DFT results

formula; space group; theory; mean atomic volume [Å³ per atom]
RbTlBr₄; I4₁/a; r²SCAN+rVV10; 37.1